First-principles data

* AuSO₃ (P2₁/m): PBE+D3(BJ) (remark: doubtful) β angle of the conventional unit cell 92.48 °